Compound & System & Functional & Remark & Result \\
\hline
amorphous In-Ga oxide (In:Ga = 2:1) & In atom (bonded to 6 O; 3.16 Å from the defect) at interstitial H (charge -1; as H on metal; nearest metals In at 1.9 Å, In at 1.9 Å, Ga at 2.6 Å, In at 3.2 Å and Ga at 3.3 Å) & DFT-r2SCAN & such values missed their lab check, which had only other elements; a learned potential made the glass; usually not the lowest form at this charge; includes a lasting rearrangement of the glass & ¹¹⁵In NQCC (C_Q) 137 MHz; η (EFG) 0.67 \\
amorphous form of In$_2$O$_3$ & In atom (bonded to 6 O; 2.40 Å from the defect) at interstitial H (charge +1; as a hydroxyl; nearest metals In at 2.4 Å, In at 2.4 Å, In at 2.5 Å, In at 2.7 Å and In at 3.5 Å) & HSE06 on r²SCAN geometries & such values missed their lab check, which had only other elements; a learned potential made the glass; the structure isn't a minimum in HSE06 & ¹¹⁵In NQCC (C_Q) 243 MHz \\
a-In-Zn-O (cation ratio In:Zn = 1:2) & In atom (bonded to 5 O at 2.13 to 2.20 Å), quenched, defect-free, sample ID 6 & r²SCAN with semicore states & such values missed their lab check, which had only other elements; a learned potential made the glass & ¹¹⁵In NQCC (C_Q) 274 MHz \\
a-In-Ga-O (cation ratio In:Ga = 3:1) & In atom (bonded to 5 O and 1 H; to 5 O without the defect; 2.19 Å from the defect) at an O vacancy with one H 2.3 Å away (charge -1; as H on metal; the missing O was bonded to 3 In; the metals nearest to the vacant site are In at 1.3 Å, In at 2.0 Å, In at 2.5 Å, In at 3.7 Å and In at 3.8 Å) & LAK on r²SCAN geometries & such values missed their lab check, which had only other elements; a learned potential made the glass; the structure isn't a minimum in HSE06; it may ionize in a larger cell; metals trap two of the electrons, and in HSE06 such forms are almost never as stable as charge +1 & ¹¹⁵In NQCC (C_Q) -119 MHz \\
a-In-Ga-O (cation ratio In:Ga = 1:1) & In atom (bonded to 4 O and 1 H; to 5 O without the defect; 2.22 Å from the defect) at an O vacancy holding two H (charge +2; as one H on metal and a hydroxyl; the missing O was bonded to 2 In and 2 Ga; nearest metals Ga at 2.0 Å, In at 2.3 Å, Ga at 2.3 Å, In at 3.0 Å and In at 3.3 Å) & DFT-r2SCAN & such values missed their lab check, which had only other elements; a learned potential made the glass; the sign means little, as η is near 1 & ¹¹⁵In NQCC (C_Q) 252 MHz; η (EFG) 0.92 \\
amorphous indium gallium zinc oxide with an atomic ratio of In:Ga:Zn = 2:3:1 & In atom (bonded to 5 O; 2.94 Å from the defect) at an O vacancy with one H 6.0 Å away (charge -1; as H on metal; the missing O was bonded to 1 In and 2 Ga; the metals nearest to the vacant site are In at 2.0 Å, Zn at 2.3 Å, Ga at 2.5 Å, Ga at 3.0 Å and In at 3.1 Å) & HSE06 on r²SCAN geometries & such values missed their lab check, which had only other elements; a learned potential made the glass; it may ionize in a larger cell; metals trap two of the electrons, and in HSE06 such forms are almost never as stable as charge +1 & ¹¹⁵In NQCC (C_Q) 306 MHz \\
amorphous indium gallium zinc oxide with an atomic ratio of In:Ga:Zn = 4:1:1 & In atom (bonded to 6 O; 2.89 Å from the defect) at interstitial H (charge -1; as H on metal; nearest metals In at 1.9 Å, In at 2.0 Å, In at 2.7 Å, In at 2.9 Å and In at 3.5 Å) & DFT-r2SCAN & such values missed their lab check, which had only other elements; a learned potential made the glass; usually not the lowest form at this charge & ¹¹⁵In NQCC (C_Q) -215 MHz; η (EFG) 0.79 \\
amorphous indium gallium zinc oxide with an atomic ratio of In:Ga:Zn = 2:1:2 & In atom (bonded to 6 O; 3.76 Å from the defect) at an O vacancy (charge 0; the missing O was bonded to 1 Ga and 3 Zn; nearest metals Zn at 1.2 Å, Ga at 1.9 Å, Zn at 2.3 Å, Zn at 2.6 Å and Zn at 3.6 Å) & LAK on r²SCAN geometries & such values missed their lab check, which had only other elements; a learned potential made the glass & ¹¹⁵In NQCC (C_Q) 219 MHz \\
amorphous indium gallium zinc oxide with an atomic ratio of In:Ga:Zn = 2:1:1 & In atom (neighbours O at 2.15, 2.15, 2.18, 2.25 and 2.39 Å; H at 1.84 Å; nearest metal Zn at 3.22 Å; 1.84 Å from the defect) at interstitial H (charge -1; as H on metal; nearest metals In at 1.8 Å, Ga at 1.9 Å, Ga at 2.7 Å, Ga at 3.2 Å and In at 3.2 Å) & HSE06 on r²SCAN geometries & such values missed their lab check, which had only other elements; a learned potential made the glass; the structure isn't a minimum in HSE06; usually not the lowest form at this charge; includes a lasting rearrangement of the glass & ¹¹⁵In NQCC (C_Q) -127 MHz; η (EFG) 0.51 \\
a-In-Zn-O (cation ratio In:Zn = 5:1) & In atom (bonded to 6 O at 2.07 to 2.43 Å), quenched, defect-free, sample ID 4 & r²SCAN with semicore states & such values missed their lab check, which had only other elements; a learned potential made the glass & ¹¹⁵In NQCC (C_Q) 199 MHz \\
amorphous form of InGaZnO$_4$ & In atom (neighbours O at 2.06, 2.07, 2.16 and 2.21 Å; H at 1.84 Å; nearest metal In at 3.24 Å; 1.84 Å from the defect) at an O vacancy holding two H (charge 0; as one H on metal and a hydroxyl; the missing O was bonded to 3 In; nearest metals In at 2.0 Å, In at 2.2 Å, In at 2.3 Å, Zn at 3.0 Å and In at 3.2 Å) & HSE06 on r²SCAN geometries & such values missed their lab check, which had only other elements; a learned potential made the glass; includes a lasting rearrangement of the glass; the sign means little, as η is near 1 & ¹¹⁵In NQCC (C_Q) -81 MHz; η (EFG) 0.97 \\
amorphous indium gallium zinc oxide with an atomic ratio of In:Ga:Zn = 3:2:1 & In atom (bonded to 6 O at 2.06 to 2.41 Å) (the higher in coupling of 2 such), quenched, defect-free, sample ID 4 & LAK on r²SCAN geometries & such values missed their lab check, which had only other elements; a learned potential made the glass & ¹¹⁵In NQCC (C_Q) 231 MHz \\